AM05 gives SnAgAuInBi (P3m1) (remark: doubtful: it includes the strain energy of another functional's geometry) an E_mix (ref. SnAu2InBi and SnAg2InBi, both P3m1) of 84.36 meV per atom.